DFT results

We ran MACE-MPA-0 (machine-learned potential) on HfZrNb2O8 (space group C2/m) and found that its formation energy is -3.04 eV atom⁻¹. When MoReS₄ (space group P3̄m1) (at 1 gigapascals) is calculated with r²SCAN+rVV10, the mean density of states in a window of roughly ±0.4 eV centred on EF is 0.423 states/eV per atom. When IrCu₃ (space group I4/mmm) is calculated with DFT (PBEsol), the mass per unit volume is 13.06 g/cc, the average nearest-neighbor distance is 2.574 angstrom, the cell parameter a is 3.674 angstrom, the c-axis lattice parameter is 7.210 angstrom and the average of the 12 shortest interatomic distances from the Ir site is 2.582 angstrom. When Au₃Cl₂Br (space group I4/mmm) is calculated with PET-OMAD-S (machine-learned potential) (remark: without LO-TO splitting), the highest-frequency Γ mode without LO–TO splitting is 178 cm-1.